Computed values

With r2SCAN+rVV10, we obtain for Sn-119 Mossbauer data on Br₂Cl₂Cs₂Sn (I4/mmm, no. 139) an isomer shift against CaSnO3 or SnO2 (Sn) of 4.21 mm/s, a quadrupole splitting (Sn) of 0.14 mm/s, a field gradient Vzz (Sn) of -1.72 ×10²¹ V/m² and a field gradient's asymmetry (Sn) of 0.00.

With r2SCAN+rVV10, we obtain for Sn-119 Mossbauer data on KRbSe₃Sn (P1̄, no. 2) an isomer shift against CaSnO3 or SnO2 (Sn) of 1.51 mm/s, a quadrupole splitting (Sn) of 1.14 mm/s, a field gradient Vzz (Sn) of 12.0 ×10²¹ V/m² and a field gradient's asymmetry (Sn) of 0.98.

Calculations on Sn-119 Mossbauer data on In₁₂Mg₆Sn (R3̄m, no. 166) with r2SCAN meta-GGA yield an isomer shift against CaSnO3 or SnO2 (Sn) of 2.42 mm/s, a quadrupole splitting (Sn) of 0.97 mm/s, a field gradient Vzz (Sn) of -11.7 ×10²¹ V/m² and a field gradient's asymmetry (Sn) of 0.00.

With r2SCAN meta-GGA, we obtain for the 119Sn Mössbauer spectrum of Sc2ZrSnB (P4/mmm) an isomer shift against CaSnO3 or SnO2 (Sn) of 1.60 mm/s, a quadrupole splitting (Sn) of 0.05 mm/s, a field gradient Vzz (Sn) of -0.55 ×10²¹ V/m² and a field gradient's asymmetry (Sn) of 0.00.

Calculations on Sn-119 Mossbauer data on Br₈Sn₂Zr (C2/m, no. 12) with r2SCAN+rVV10 yield an isomer shift against CaSnO3 or SnO2 (Sn) of 4.02 mm/s, a quadrupole splitting (Sn) of 1.22 mm/s, a field gradient Vzz (Sn) of -13.1 ×10²¹ V/m² and a field gradient's asymmetry (Sn) of 0.88.

With r2SCAN+rVV10, we obtain for Sn-119 Mossbauer data on BiCaInSn (Pmmm, no. 47) an isomer shift against CaSnO3 or SnO2 (Sn) of 2.65 mm/s, a quadrupole splitting (Sn) of 1.27 mm/s, a field gradient Vzz (Sn) of 13.2 ×10²¹ V/m² and a field gradient's asymmetry (Sn) of 1.

With r2SCAN meta-GGA, we obtain for Sn-119 Mossbauer data on NiSnZr₄ (P4/mcc, no. 124) an isomer shift against CaSnO3 or SnO2 (Sn) of 1.74 mm/s, a quadrupole splitting (Sn) of -1.50 mm/s, a field gradient Vzz (Sn) of 18.1 ×10²¹ V/m² and a field gradient's asymmetry (Sn) of 0.00.

With r2SCAN meta-GGA, we obtain for the 119Sn Mössbauer spectrum of K2Sn(SO4)2 (R-3m) an isomer shift against CaSnO3 or SnO2 (Sn) of 4.66 mm/s, a quadrupole splitting (Sn) of 0.51 mm/s, a field gradient Vzz (Sn) of -6.15 ×10²¹ V/m² and a field gradient's asymmetry (Sn) of 0.00.

Calculations on Sn-119 Mossbauer data on CaRh₃Sn₂ (P6mm, no. 183) with r2SCAN meta-GGA yield an isomer shift against CaSnO3 or SnO2 (Sn) of 1.63 mm/s, a quadrupole splitting (Sn) of 1.57 mm/s, a field gradient Vzz (Sn) of -19.0 ×10²¹ V/m² and a field gradient's asymmetry (Sn) of 0.00.

With r2SCAN meta-GGA, we obtain for Sn-119 Mossbauer data on Ag₁₄GaSn (Amm2, no. 38) an isomer shift against CaSnO3 or SnO2 (Sn) of 2.15 mm/s.

With r2SCAN meta-GGA, we obtain for Sn-119 Mossbauer data on Al₃Au₄Sn (Pmm2, no. 25) an isomer shift against CaSnO3 or SnO2 (Sn) of 2.22 mm/s, a quadrupole splitting (Sn) of 0.57 mm/s, a field gradient Vzz (Sn) of -6.12 ×10²¹ V/m² and a field gradient's asymmetry (Sn) of 0.87.

Calculations on Sn-119 Mossbauer data on Cu₂MnS₈Sn₃ (R3̄m, no. 166) with r2SCAN meta-GGA yield an isomer shift against CaSnO3 or SnO2 (Sn) of 1.32 mm/s, a quadrupole splitting (Sn) of -0.40 mm/s, a field gradient Vzz (Sn) of 4.85 ×10²¹ V/m² and a field gradient's asymmetry (Sn) of 0.04.

With r2SCAN meta-GGA, we obtain for the 119Sn Mössbauer spectrum of PtSn2 (Pnnm) an isomer shift against CaSnO3 or SnO2 (Sn) of 2.19 mm/s, a quadrupole splitting (Sn) of 1.14 mm/s, a field gradient Vzz (Sn) of -13.7 ×10²¹ V/m² and a field gradient's asymmetry (Sn) of 0.12.

With r2SCAN meta-GGA, we obtain for the 119Sn Mössbauer spectrum of Cu6ZnSn (P-6m2) an isomer shift against CaSnO3 or SnO2 (Sn) of 1.45 mm/s and a quadrupole splitting (Sn) of 0.01 mm/s.

With r2SCAN meta-GGA, we obtain for Sn-119 Mossbauer data on B₂Mg₂Rh₅Sn (P4/mbm, no. 127) an isomer shift against CaSnO3 or SnO2 (Sn) of 1.35 mm/s, a quadrupole splitting (Sn) of -1.09 mm/s, a field gradient Vzz (Sn) of 13.2 ×10²¹ V/m² and a field gradient's asymmetry (Sn) of 0.00.

Calculations on Sn-119 Mossbauer data on Ag₉Sn₂Sr (R3̄m, no. 166) with r2SCAN meta-GGA yield an isomer shift against CaSnO3 or SnO2 (Sn) of 2.63 mm/s, a quadrupole splitting (Sn) of 0.54 mm/s, a field gradient Vzz (Sn) of -6.55 ×10²¹ V/m² and a field gradient's asymmetry (Sn) of 0.00.